DFT results

Ge(111), with one Cl on each top Ge atom, recoil ejection of GeCl from the surface, kick along the outward normal to the group GeCl as a whole, which has 3 Ge-Ge bonds to the surface and whose Ge lies 2.16 Å below the highest atom, 1.25 nm² cell at 0 K, one trajectory after a recoil of 5.81 eV by r2SCAN molecular dynamics -> max. displacement in the slab as the GeCl group gets clear 0.33 Å
clean Mo(110) + 3.6 F/nm², recoil ejection of MoF from the surface, kick along the outward normal to the group MoF as a whole with ligands that it shared with its neighbours, which has 10 Mo-Mo and 2 F-Mo bonds to the surface and whose Mo lies 1.43 Å below the highest atom, 0.84 nm² cell at 0 K, one trajectory after a recoil of 9.093 eV by r2SCAN molecular dynamics -> max. displacement in the slab as the MoF group gets clear 0.24 Å
initially bare Si(100), with buckled dimers (p(2×2)), then modified (added HCl: 1.7 per nm²), recoil ejection of SiCl from the surface, kick along the outward normal to the group SiCl as a whole, which has 3 Si-Si bonds to the surface and whose Si lies 1.94 Å below the highest atom, 1.18 nm² cell at 0 K, one trajectory after a recoil of 9.443 eV by r2SCAN molecular dynamics -> max. displacement in the slab as the SiCl group gets clear 1.53 Å
initially clean m-HfO2(-111) carrying 10.7 added HCl per nm², recoil ejection of HCl from the surface, kick along the outward normal to the group HCl as a whole, which has no covalent bonds to the surface and whose Cl lies 2.95 Å below the highest atom, 1.31 nm² cell at 0 K, one trajectory after a recoil of 0.4301 eV by r2SCAN molecular dynamics (remark: may be off, as the trajectory didn't conserve energy well) -> max. displacement in the slab as the HCl group gets clear 0.22 Å